* low-density a-SiO2, one triplet O2 molecule, at one cell's bottleneck, in a ring of 9 Si and 9 O atoms, centred 2.63 Å from the nearest atom of the undisturbed glass, closest contact O to O 2.74 Å, at the transition state: r2SCAN+rVV10 (remark: the glass is a bond-switching model; the search can miss sites where the gas takes an electron or reacts) sum of the net Bader charges of the molecule's atoms -0.01 e, molecular spin population as a fraction of that of the isolated molecule 0.99, molecular bond length 1.224 Å, maximum displacement d_max of any glass atom 0.12 Å, glass-network distortion energy ΔE_dist 0.03 eV
* CH2-bridged OSG (SiCOH) with CH2 at 25% of the bridging sites (modeled as Si32C16O48H32), one H2 molecule, at one cell's lowest site, centred 2.91 Å from the nearest atom of the undisturbed glass, closest contact H to H 2.79 Å, at rest: r2SCAN+rVV10 (remark: the glass is a bond-switching model) sum of the net Bader charges of the molecule's atoms 0.00 e, molecular bond length 0.748 Å, maximum displacement d_max of any glass atom 0.04 Å, glass-network distortion energy ΔE_dist 0.00 eV